DFT results

adsorbate-free β-Si₃N₄(0001), etch step CH2F2(g) → CH2F (on 1 N) + F (on 1 Si) (CH2F2 breaking its C-F bond), A_cell = 1.50 nm²
functional: r2SCAN+rVV10
remark: the surface is metastable, as it has a lower form; charges from the smooth valence density
total Bader charge of the atoms that came from the gas (at the transition state): -0.15 e
total Bader charge of the atoms that came from the gas (with the products adsorbed): -0.43 e

zirconium boride (ZrB₂) [No. 191], vacancy-assisted ruthenium migration, replacing zirconium, with a zirconium-site vacancy as its partner
functional: optB86b-vdW on r2SCAN geometries
remark: not checked against measurements; an upper bound; activation energies built on it missed their lab check
migration barrier (within the (001) plane): 5.11 eV
upper bound on the migration barrier (in all three dimensions): 7.78 eV
top of the highest hop in which the guest moves (above the lowest guest-vacancy pair): 4.05 eV

an isolated pair of neutral V and Ga atoms, lowest electronic state found, relative to the separate atoms
functional: scalar-relativistic Hartree-Fock
remark: not checked against measurements
interaction energy (0.25 Å apart): 7737.3 eV
interaction energy (0.3 Å apart): 5013.6 eV
interaction energy (0.35 Å apart): 3435.5 eV
interaction energy (0.4 Å apart): 2451.9 eV
interaction energy (0.45 Å apart): 1703.6 eV
interaction energy (0.5 Å apart): 1202.6 eV

carborundum (SiC) [No. 216], 30° partial dislocation of Shockley type, Burgers vector 1/6⟨112⟩, line along ⟨110⟩, glide plane (111), core structure: glide set, with its core atoms paired along the line, dipole array with cores 15 Å apart
functional: dielectric-dependent r2SCAN hybrid on r2SCAN geometries
remark: not checked against measurements
line energy (core, elastic and stacking fault parts, mean of the C and Si cores): 0.991 eV/Å

W on Mo's site beside an adatom of H in free-standing monolayer 2H-MoS2
functional: rev-vdW-DF2
remark: not checked against measurements
formation energy when neutral (from bcc W, H2 gas and bcc Mo): 1.80 eV

Y impurity replacing Hf at the 180° DW on (100) in the polar o-phase (Pca2_1) of HfO₂, same tetragonal distortion in both domains, no polar-layer offset, q = -1, defect at nonpolar parent coordinates (0, 0, 0), 51 Å² of DW per defect, DW motion without O leaving its cation tetrahedron
functional: PBEsol on r2SCAN+rVV10 geometries
remark: not checked against measurements; the fixed cell favours places midway through a step; depends on the cell's width; uncorrected for its images' field, which can attract the wall
barrier for the wall to step through the defect (easier direction): 0.073 eV
barrier for the wall to step through the defect (harder direction): 0.074 eV
highest overall climb for the wall to pass the defect (easier direction): 0.389 eV
highest overall climb for the wall to pass the defect (harder direction): 0.393 eV

loss of NiPr₂ from SiH(NiPr₂) to give SiH in the gas phase
functional: r2SCAN-D4//ωB97X-D3(BJ)
remark: not checked against measurements
bond dissociation energy at 0 K: 3.80 eV

elementary step MoOCl₄* + * → MoCl₄* + O* on Mo(110)
functional: harmonic transition-state theory on optB88-vdW//rev-vdW-DF2
remark: the same calculation in rev-vdW-DF2 missed its lab check on barriers; the saddle has no imaginary mode on a rigid slab; it probably has a faster way to split; further bonds break past the saddle
log10 of the forward rate constant in s⁻¹ (200 °C): 11.1
log10 of the forward rate constant in s⁻¹ (300 °C): 11.4
log10 of the forward rate constant in s⁻¹ (400 °C): 11.5
log10 of the backward rate constant in s⁻¹ (300 °C, per site at unit coverages): 0.9
log10 of the reaction probability per collision from the gas (300 °C): 0.0

pair of neutral Ba and Pb atoms in vacuum, lowest state identified, negative values mean the lead end is negative
functional: scalar-relativistic r2SCAN
dipole moment (1.5 Å apart): -6.73 D
dipole moment (1.6 Å apart): -6.96 D
dipole moment (1.8 Å apart): -7.13 D
dipole moment (2 Å apart): -7.30 D
dipole moment (2.2 Å apart): -7.64 D
dipole moment (2.4 Å apart): -8.15 D

gas-phase dissociative ionization e⁻ + SiCl3(NHMe) → SiCl3⁺ + NHMe + 2 e⁻
functional: PBE0-D3(BJ)//ωB97X-D3(BJ)
remark: not checked against measurements
thermochemical threshold energy at 0 K: 12.18 eV

amorphous phase of InGaZnO₄ (3 K/ps quench), Ga atom (neighbours O at 1.82, 1.82 and 1.85 Å; nearest metal Ga at 2.90 Å; 2.4 Å from the defect) at an O vacancy holding one H (charge 0; as H on metal; the missing O was bonded to 1 In, 1 Ga and 1 Zn; nearest metals Zn at 1.7 Å, In at 2.0 Å, Ga at 2.4 Å, Ga at 3.4 Å and Ga at 3.6 Å)
functional: LAK on r2SCAN geometries
remark: a learned potential made the glass; this form is never the stable one in HSE06
net s spin on the atom (in its PAW sphere): 0.039 electrons
net p spin on the atom (in its PAW sphere): 0.063 electrons
net d spin on the atom (in its PAW sphere): 0.018 electrons

non-crystalline SiOₓ of composition x = 1.75 (Si₄₀O₇₀ cell), reaction Si-Si + HF → Si-F + H-Si of one molecule with one Si-Si bond, at one 2.35 Å bond picked for a low product, with the attacked Si bonded to 3 O and 1 Si, and the leaving Si to 3 O and 1 Si at angles of 106°, 111° and 113° to the bond, at the transition state
functional: r2SCAN+rVV10
remark: the glass is a bond-switching model; other bonds change too
Bader charge of the attacked Si: 3.10 e
Bader charge of the leaving Si: 2.87 e
Bader charge of the molecule's F: -0.73 e
Bader charge of the transferred H: -0.41 e

amorphous Al₂O₃ with 7.2 OH/nm², reaction O-H* + MoO2Cl2 → O-MoO2Cl* + HCl at a full inhibitor layer of methanethiol (bound by MeSH + OH* → CH3S* + H2O; 4.5 per nm²), less one molecule per cell,, in-plane cell area 1.11 nm²
functional: r2SCAN+rVV10
remark: not checked against measurements; an unconfirmed saddle; one patch of a glass that a learned potential made; the slab has a lower form
transition-state energy (relative to the separated reactants): -0.05 eV
activation barrier (from the adsorbed state): 1.31 eV

the reaction SiC* → C* + Si* on Al-terminated Al3Ta(110)
functional: optB88-vdW//rev-vdW-DF2
remark: not checked against measurements
reaction energy (each species adsorbed separately): 1.32 eV

an O vacancy near the interface of amorphous SiO2 on amorphous InGaZnO4, 3.3 Å into the amorphous InGaZnO4 from interface 1
functional: HISS
remark: one site in one model; shallow levels aren't counted; includes a wider rearrangement of the stack; a lower structure may be missing
stable charge with the Fermi level at the VBM of amorphous InGaZnO4: 2 e
stable charge with the Fermi level at the CBM of amorphous InGaZnO4: 0.00 e

homogeneous gas-phase protolytic reaction between SiCl(CH₃)₃ and N₂H₄ producing SiCl(CH₃)₂(NHNH₂) and CH₄
functional: PW6B95-D3(BJ)//ωB97X-D3(BJ)
reaction enthalpy at 298 K: -66.7 kJ/mol

Al2O3 on Si(001), O atom (bonded to 1 Si at 1.68 Å and 2 Al at 1.91 to 1.99 Å; 1.8 Å from the defect's centre; 1.2 Å into the amorphous Al2O3 from the interface) at an O vacancy (charge 0; 0.2 Å into the amorphous Al2O3 from the interface) in a stack
functional: HSE06 ΔSCF
remark: atoms' shifts narrowly missed their lab check; one small model of the interface; includes a wider rearrangement of the stack
core-level O 1s binding-energy shift (relative to the same atom without the defect): 0.93 eV

gas-phase dissociative electron attachment e⁻ + SiPhF2 → SiPhF⁻ + F
functional: r2SCAN-D4//ωB97X-D3(BJ)
remark: not checked against measurements
thermochemical threshold energy at 0 K: 4.21 eV

clean GaP(001)-(2×4) with surface heterodimers, reaction In(CH3)3(g) → In(CH3)2* + CH3* (dissociative adsorption; In(CH3)2 goes to the P atom and CH3 to the Ga atom) at the two atoms of one dimer (bare Ga and bare P), in-plane supercell area 2.36 nm²
functional: r2SCAN+rVV10
remark: not checked against measurements
reaction energy (from the separated reactants to the product): -1.64 eV

the gas-phase reaction HfI4 + Si(NH2)(OSiH3)3 → Hf(NHSi(OSiH3)3)I3 + HI, second reactant: a molecular model of an amino group on oxide; surface modeled: silicon oxynitride
functional: r2SCAN-D4//ωB97X-D3(BJ)
remark: not checked against measurements; another of the model's groups binds in the highest saddle, which may lie too low
activation enthalpy at 298 K (from separated reactants, singlet path): 27.2 kJ/mol

pair of neutral Be and Te atoms in vacuum, best candidate found for the electronic ground state
functional: scalar-relativistic r2SCAN
highest occupied orbital energy (0.9 Å apart): -6.77 eV
highest occupied orbital energy (1 Å apart): -6.56 eV
highest occupied orbital energy (1.1 Å apart): -6.49 eV
highest occupied orbital energy (1.2 Å apart): -6.53 eV
highest occupied orbital energy (1.3 Å apart): -6.64 eV
highest occupied orbital energy (1.4 Å apart): -6.80 eV

Ti_Hf substitution in the Ti₃AlC(001)/amorphous HfO₂/Ti₃AlC(001) sandwich, at interface 1, 2.2 Å away from the last atomic plane of the electrode, bonded to 1×Al and 5×O, 7.2×10¹³ cm⁻²
functional: DFT (r2SCAN)
remark: one site in one model
number of Bader electrons that the electrode gains from the defect: -0.20
length of the Ti atom's shortest bond, to O: 1.89 Å
Bader charge of the Ti atom: 1.73 e

F-terminated α-quartz SiO₂(0001) (9.7 F/nm²), etch step (*O)2SiF2 + HCl(g) → (*O)SiClF2 + *OH (HCl breaking the Si-O back bond), A_cell = 1.44 nm²
functional: HSE06-D3(BJ)//r2SCAN+rVV10
remark: one edge is a state of the slab's back
calculated gap of the thin slab with its surface states (before the step): 7.75 eV
highest occupied level of the slab (before the step, relative to vacuum): -10.33 eV
lowest unoccupied level of the slab (before the step, relative to vacuum): -2.58 eV
calculated gap of the thin slab with its surface states (at the transition state): 6.29 eV
calculated gap of the thin slab with its surface states (with the products adsorbed): 7.29 eV

MgZr₂ [No. 166]
functional: DFT (PBEsol)
lattice constant a (hexagonal axes): 3.185 Å
lattice constant c (hexagonal axes): 23.196 Å

Si(100)(2×1) with two F atoms per dimer (one on each Si), etch step (*Si)2(*SiF)SiF + HCl(g) → (*Si)2SiClF + *SiHF (HCl breaking the Si-Si dimer bond), A_cell = 1.18 nm²
functional: transition-state theory on r2SCAN+rVV10
remark: this method missed its lab check on barriers
log10 of the rate of crossing the barrier in s⁻¹ (from the gas at 1 Torr, per free site, 25 °C): -15.7
log10 of the rate of crossing the barrier in s⁻¹ (from the gas at 1 Torr, per free site, 250 °C): -7.8
log10 of the rate of crossing the barrier in s⁻¹ (from the gas at 1 Torr, per free site, 600 °C): -3.4
log10 of the rate constant of crossing the barrier in s⁻¹ (from the adsorbed state, 25 °C): -9.9
log10 of the rate constant of crossing the barrier in s⁻¹ (from the adsorbed state, 250 °C): -0.7

ZrO₂ on Al₂O₃ (both amorphous), O atom (bonded to 1 Al at 1.86 Å and 2 Zr at 2.05 to 2.13 Å; 2.9 Å from the defect's centre; 1.6 Å into the amorphous ZrO2 from the interface) at an O vacancy (charge +1; spin moment 1 μB; 3.1 Å into the amorphous ZrO2 from the interface) in a stack
functional: PBEsol ΔSCF on HSE06 geometries
remark: atoms' shifts narrowly missed their lab check; one small model of the interface; includes a wider rearrangement of the stack
initial-state part of the O 1s shift (relative to the same atom without the defect): 0.55 eV
final-state (screening) part of the O 1s shift (relative to the same atom without the defect): -0.03 eV

reaction Co(acac)3(g) + 2 SiCl4(g) + 5/2 H2(g) → CoSi2(s) + 2 CH2CO(g) + 7/2 C2H4(g) + 4 CO(g) + 8 HCl(g), acac: acetylacetonate
functional: rev-vdW-DF2
remark: this method missed its lab check, putting depositions too far uphill
electronic reaction energy: 15.52 eV
reaction free energy with each gas at 1 bar (200 °C): 5.20 eV
reaction free energy with each gas at 1 bar (300 °C): 3.27 eV
reaction free energy with each gas at 1 bar (400 °C): 1.37 eV

amorphous In_3Ga_1Zn_1O_x
functional: HISS
remark: a learned potential made the glass; larger cells give narrower gaps
calculated gap with tail states: 3.12 eV

amorphous indium zinc oxide with an atomic In:Zn ratio of 5:1, O atom (bonded to 4 In; 3.35 Å from the defect) (the lower in coupling of 2 such) at an O vacancy holding one H (charge -1; as H on metal; the missing O was bonded to 3 In; nearest metals In at 1.9 Å, In at 2.0 Å, In at 2.4 Å, In at 2.7 Å and Zn at 4.0 Å)
functional: LAK on r2SCAN geometries
remark: such values missed their lab check; a learned potential made the glass; the structure isn't a minimum in HSE06; it may ionize in a larger cell; metals trap two of the electrons, and in HSE06 such forms are almost never as stable as charge +1
quadrupole coupling C_Q of ¹⁷O: 1.25 MHz

gas-phase dissociative ionization e⁻ + Si(OH)(OEt)2 → Si(OH)(OEt)⁺ + OEt + 2 e⁻
functional: r2SCAN-D4//ωB97X-D3(BJ)
remark: not checked against measurements; a structure keeps a stray imaginary mode
thermochemical threshold energy at 0 K: 11.23 eV

HfCp2Me2 adsorbed on hydroxylated monoclinic HfO2(-111), with 2.3 terminal OH and 2.3 bridging OH per nm², undissociated, 0.76 molecules/nm²
functional: r2SCAN+rVV10
deformation energy of the surface: 0.20 eV
deformation energy of the adsorbate: 0.18 eV
interaction energy of the deformed adsorbate and surface: -1.60 eV
nonlocal dispersion term of the adsorption energy: -0.64 eV

Al(N(CH₃)₂)2(ad) + IrCl(CO)₃(ad) → Al(N(CH₃)₂)2Cl(ad) + Ir(CO)₃(ad) on IrAl(110) (Al/Ir-terminated)
functional: RPBE//rev-vdW-DF2
remark: a lower path, on which other bonds change too, may exist; only an estimate, as no saddle converged
activation barrier from the separately adsorbed reactants: 0.35 eV